Simulation summary

La2Si2O7 glass, reaction La-O + NH3 → La-NH2 + H-O of one molecule with one La-O bond, at one 2.16 Å bond picked for a low transition state and for a low product, with the attacked La bonded to 6 O, and the leaving O to 3 La at angles of 127° and 138° to the bond, at the transition state / r2SCAN+rVV10 (remark: a learned potential made the glass; the attacked bond doesn't fully break) / La···O separation of the attacked centre and the leaving atom 2.45 angstrom / distance of the molecule's nitrogen atom from the attacked lanthanum atom 2.48 angstrom / N(molecule)–H(transferred) distance 1.62 angstrom / leaving O–transferred H separation 1.05 angstrom